{"formula": "monoclinic HfO2", "sg": "P2_1/c", "case": "magnesium incorporated on the hafnium sublattice complexed with tantalum incorporated on the hafnium sublattice", "xc": "HSE06", "remark": "the host may rearrange around Mg_Hf–Ta_Hf(+1)", "metastable (+1/0) thermodynamic transition level above the valence band edge [eV]": 1.40, "metastable (+1/0) thermodynamic transition level below the conduction band edge [eV]": 4.28}
{"formula": "Ce2IrIn8", "sg": "P4/mmm", "case": "(001) surface, ending in CeIn over 2 In", "xc": "r²SCAN", "vacuum work function [eV]": 3.29}